Simulation summary

We ran r2SCAN on CeRu2Si2 (I4/mmm, no. 139) and found that its Si 3p electron count per atom (filled states) is 2.6 and its barycentre of the filled part of the Si 3p band referenced to the Fermi energy is -3.40 eV.